Computed values

Formula & Space group & Case & Method & Remark & D(E) averaged from about 0.2 eV below to about 0.2 eV above E$_{F}$ [states/eV per atom] \\
\hline
LaSbTe & P4/nmm & - & PW91 & doubtful & 0.220 \\
SrZn$_{2}$Ag & P4/mmm & (110)-oriented surface, slab thickness = 7.3 Å & PBEsol & - & 0.567 \\
TiMo$_{4}$ & I4/m & (110)-oriented surface, slab thickness = 15.0 Å & PBE & - & 0.788 \\
PdNiGeSi & - & thin film exposing the (100) face, ~8 Å thick, indexed on the ordered crystal's axes, outermost Ge replaced by Zr & PBE & - & 0.308 \\